{"formula": "MnPtNi6", "sg": "Pmm2", "xc": "DFT-LDA", "remark": "doubtful: it includes the strain energy of another functional's geometry", "formation energy from the elements [eV per atom]": 0.0}
{"formula": "PbCdTe2", "sg": "P3m1", "xc": "PBE+D3(BJ)+SOC", "remark": "doubtful: it includes the strain energy of another functional's geometry", "formation energy from the elements [eV per atom]": -0.2}
{"formula": "MgSn2O3", "sg": "P3m1", "xc": "DFT (PBE)", "formation energy from the elements [eV per atom]": -1.5}
{"formula": "Lu12FeNi2Al2", "sg": "I4/mmm", "xc": "DFT (PBE)", "formation energy from the elements [eV per atom]": -0.2}
{"formula": "Zr4CBi4", "sg": "I4/mmm", "xc": "DFT (PBEsol)", "formation energy from the elements [eV per atom]": 0.3}
{"formula": "HfV2TaN4", "sg": "P3m1", "xc": "DFT (PBE)", "formation energy from the elements [eV per atom]": -1.1}
{"formula": "W3SnS7Se", "sg": "P3m1", "xc": "r2SCAN meta-GGA", "remark": "doubtful: it includes the strain energy of another functional's geometry", "formation energy from the elements [eV per atom]": -0.6}
{"formula": "Ti5CN4", "sg": "I4/m", "xc": "DFT-LDA", "formation energy from the elements [eV per atom]": -2.2}